PBE+D3(BJ) run on hexagonal WMoS2Se2 (space group P-6m2, hexagonal), uniaxially strained by -0.75% along [1-100] finished: mh* (harmonic average over directions) = 0.773 m₀, ΔE vs. the undeformed cell = 0.686 meV/atom, uniaxial stress (tension positive) = -1.586 GPa
LDA run on tetragonal Sb2RhCoO6 (space group P4mm, tetragonal) finished: average volume per atom = 11.3 Å3/atom
LDA run on Sb4S3Te3 (space group C2/m) finished: average volume per atom = 28.2 Å3/atom
PBE run on tetragonal YSn2Pb (space group P4/mmm, tetragonal) finished: ΔEf = -0.38 eV per atom